| compound | space group | system | functional | remark | result |
|---|---|---|---|---|---|
| amorphous In-Ga-Zn-O (In:Ga:Zn = 1:4:1) | - | Ga atom (neighbours O at 1.86, 1.90, 1.94 and 2.10 Å; H at 1.67 Å; nearest metal Ga at 2.99 Å; 1.67 Å from the defect) at an O vacancy holding two H (charge +2; as one H on metal and a hydroxyl; the missing O was bonded to 1 In and 2 Ga; nearest metals Ga at 1.6 Å, Ga at 2.0 Å, In at 2.6 Å, Ga at 3.2 Å and Ga at 3.3 Å) | LAK ΔSCF on r²SCAN geometries | not checked against measurements; a learned potential made the glass; without the cell's charged background, about 0.2 eV higher per unit of positive charge | core-level Ga 2p binding-energy shift (relative to its element's mean in the defect-free film) 0.00 eV |
| IrTe2 (iridium telluride) | C2/m, monoclinic | r²SCAN geometry, b < c < a setting | LAK + Boltzmann transport with a constant mean free path | not checked against measurements | transverse orbital magnetoresistance Δρ/ρ (averaged over three axes, with field times mean free path at 100 T nm) 0.86 %; transverse orbital magnetoresistance Δρ/ρ (averaged over three axes, with field times mean free path at 1000 T nm) 32 %; longitudinal orbital magnetoresistance Δρ/ρ (averaged over three axes, with field times mean free path at 100 T nm) 0.67 %; longitudinal orbital magnetoresistance Δρ/ρ (averaged over three axes, with field times mean free path at 1000 T nm) 24 % |